Calculations on orthorhombic K2GeP2 (Ibam) with r²SCAN+rVV10 shifted to the HSE06 gap yield a refractive index for 589 nm light polarised parallel to the a-axis of 2.43, a refractive index along the b axis at 589 nm of 2.55 and a n_c(589 nm) of 2.93.
With r²SCAN+rVV10, we obtain for Rb4CuAuAs2 (C2/m) a distance between the nearest copper and arsenic atoms of 2.33 Å, a distance between the nearest gold and arsenic atoms of 2.50 Å and a distance between the nearest rubidium and arsenic atoms of 3.51 Å.
With DFT (r2SCAN), we obtain for tetragonal Cs2TcOF5 (I4mm) an electron occupation of the 2p subshell per fluorine atom of 5.6 and a centre of gravity of the occupied F 2p states with respect to the top of the valence band of -4.81 eV.
Calculations on Y2Nb3Ge4 (P21/c) with DFT (r2SCAN) yield an ω_p of 2.40 eV, a root-mean-square Fermi velocity of 2.99 ×10⁵ m/s, a ρ_0λ product of 26.8 ×10⁻¹⁶ Ω m², a smallest intraband plasma frequency of 2.23 eV, a ħω_p (max) of 2.61 eV and a ρλ product along the best axis of 22.5 ×10⁻¹⁶ Ω m².
Calculations on K2CaCl4 (Pbam) with r²SCAN+rVV10 shifted to the HSE06 gap yield a n_∞ of 1.60, a high-frequency dielectric constant of 2.55, an index of refraction n for 589 nm light of 1.61, a birefringence in the long-wavelength limit of 0.005, a 589 nm birefringence of 0.005 and an Abbe's number of 50.
Calculations on TaBS (P-3m1) with hybrid DFT (HSE06) yield a calculated energy band gap of 0.00 eV.
With DFT (r2SCAN), we obtain for Ta2V3Si (R-3m) a Ta 5d partial density of states at the Fermi level per eV per Ta atom of 0.56, a V 3d partial density of states at the Fermi level per eV per V atom of 0.99 and a Si 3p partial density of states at the Fermi level per eV per Si atom of 0.13.
Calculations on tetragonal FeMoO4Cl (P4/nmm) with r²SCAN+U yield a ratio of bulk modulus to shear modulus of 2.17, a speed of longitudinal sound waves of 4.07 km s⁻¹, a transverse sound velocity of 2.17 km s⁻¹, a Debye velocity of 2.43 km s⁻¹, a T_D of 281 K and a minimum lattice thermal conductivity of 0.71 W/(m K).